Computed values

Within LDA, the (10-10) surface plane of NiCu in P6<sub>3</sub>/mmc, #194 (d<sub>slab</sub> = 6.4 Å) (remark: doubtful: it includes the strain energy of another functional's geometry) is found to have a surface energy σ of 2.6 J m-2. Within r²SCAN, the (010) surface plane of Fe<sub>4</sub>Pd<sub>3</sub>Ni in C2/m, #12 (d<sub>slab</sub> = 5.4 Å) is found to have a net magnetization of 1.8 μB/atom. Within HSE06, the point defect Zr<sub>Y</sub> (6-fold site) in MgY<sub>2</sub>O<sub>4</sub> in Imma, #74 (1-in-8 replacement) is found to have a computed largest spacing between adjacent energy levels near the Fermi level of 5.047 eV and a computed occupied-unoccupied gap of 0.000 eV. Pt in P6<sub>3</sub>/mmc, #194 was studied in vdW-DF, where its mean density of states in a window of roughly ±0.4 eV centred on E<sub>F</sub> equals 1.554 states/eV per atom. The point defect Mg<sub>Cu</sub><sup>0</sup> in Mg<sub>4</sub>AuCu in I422, #97 (supercell size: 48 atoms) was studied in r²SCAN, where its mean outward relaxation of the nearest neighbours around the defect equals 0.108 angstrom and its largest displacement magnitude among host-lattice atoms equals 0.139 angstrom. Within optB88-vdW, the point defect Li<sub>Ga</sub> in ZrTiZnGa in I-4m2, #119 (x_Li = 20%) is found to have a mean density of states in a window of roughly ±0.4 eV centred on E<sub>F</sub> of 0.814 states/eV per atom. The point defect V<sub>Sc</sub><sup>0</sup> in Sc<sub>2</sub>InN in R-3m, #166 (supercell size: 28 atoms) was studied in r²SCAN, where its mean outward relaxation of the nearest neighbours around the defect equals 0.184 angstrom and its largest displacement magnitude among host-lattice atoms equals 0.184 angstrom. PdCuSn in P4/nmm, #129 was studied in PET-OMat-S (machine-learned potential), where its mean atomic volume equals 17 Å3/atom.